Calculated properties

We ran DFT-PBEsol on a slab model of the (100) surface of HfPt2Cu (~8 Å thick ({110} of the parent tetragonal lattice), outermost Cu replaced by Zn) and found that its density of states within about 0.2 eV of the Fermi level is 0.798 states/eV per atom.

When the (001) surface of Zr2NiCu (space group P21/m) (17.8 Å film) is calculated with DFT (LDA), the density of states within about 0.2 eV of the Fermi level is 0.977 states/eV per atom.

When tetragonal TiNbV (space group P4/nmm) is calculated with r2SCAN+rVV10, the density of states within about 0.2 eV of the Fermi level is 1.433 states/eV per atom.

We ran DFT-r2SCAN on the (101) surface plane of tetragonal YScAs (space group P4/nmm) (14.4-Å-thick slab) and found that its density of states within about 0.2 eV of the Fermi level is 1.021 states/eV per atom.

We ran DFT-r2SCAN on the (100) surface plane of monoclinic HfTiNi2 (space group P2_1/m) (14.2-Å-thick slab) and found that its density of states within about 0.2 eV of the Fermi level is 0.668 states/eV per atom.

When the (101) surface plane of tetragonal YCuBi2 (space group P4/nmm) (8.1-Å-thick slab) is calculated with mBEEF, the density of states within about 0.2 eV of the Fermi level is 0.234 states/eV per atom.

We ran vdW-DF2 on a slab model of the (101) surface of NbIr (thickness ≈ 9 Å, Ta substituted for the outermost Nb) and found that its density of states within about 0.2 eV of the Fermi level is 0.840 states/eV per atom.

We ran DFT-HSE06 on orthorhombic Ag2TeS (space group Cmc2_1) and found that its density of states within about 0.2 eV of the Fermi level is 0.031 states/eV per atom.

When the (11-20) surface plane of hexagonal BaGeAs (space group P-6m2) (4.6-Å-thick slab) is calculated with DFT-r2SCAN, the density of states within about 0.2 eV of the Fermi level is 0.396 states/eV per atom.

When hexagonal Sc2SnN (space group P6_3/mmc) is calculated with DFT-HSE06, the density of states within about 0.2 eV of the Fermi level is 0.262 states/eV per atom.

We ran TASK on the (110) surface plane of cubic TiPdCuIn (space group F-43m) (4.4-Å-thick slab) and found that its density of states within about 0.2 eV of the Fermi level is 0.740 states/eV per atom.

When the (100) surface plane of monoclinic CaY3Zr2N6 (space group C2/m) (14.2-Å-thick slab) is calculated with DFT-PBEsol, the density of states within about 0.2 eV of the Fermi level is 0.114 states/eV per atom.

We ran DFT (LDA) on the (001) surface plane of rock-salt chromium(III) nitride (6.1-Å-thick slab) (remark: not the ground state) and found that its density of states within about 0.2 eV of the Fermi level is 1.189 states/eV per atom, its spin polarisation near the Fermi level is 67.64 % and its largest spin moment on one atom is 2.390 μB.

We ran HISS on hexagonal LaPd2Ga (space group P6_3/mmc) and found that its density of states within about 0.2 eV of the Fermi level is 0.413 states/eV per atom.

When the (100) surface plane of orthorhombic Pt2PdB (space group Cmcm) (6.7-Å-thick slab) is calculated with DFT-HSE06 (remark: doubtful), the density of states within about 0.2 eV of the Fermi level is 0.287 states/eV per atom.

When the (110) surface plane of orthorhombic AuCu2Zn (space group Pmmm) (17.4-Å-thick slab) is calculated with DFT (LDA), the density of states within about 0.2 eV of the Fermi level is 0.299 states/eV per atom.